formula & symmetry & theory & ν (Hill average) & polycrystalline longitudinal sound velocity [km s⁻¹] & transverse wave speed cT in a polycrystalline solid [km s⁻¹] & Debye temperature from elastic constants [K] \\
\hline
Ta4NbFe & C2/m & r2SCAN & 0.347 & 4.373 & 2.119 & 276.8 \\